First-principles data

r2SCAN predicts that a (1 1 0)-oriented surface of NiBiO₄ in I4₁md (t_film = 9.5 Å) has a maximum site-projected spin moment of 0.979 μ_B.
LDA gives a palladium substitutional on platinum (Pd_Pt) (site 2 of 3) in ZrTi₄Pt₃Si₈ in Pm (site fraction 1/6) a density of electronic states g(E) within roughly 0.4 eV on either side of the Fermi level of 0.534 states/eV per atom.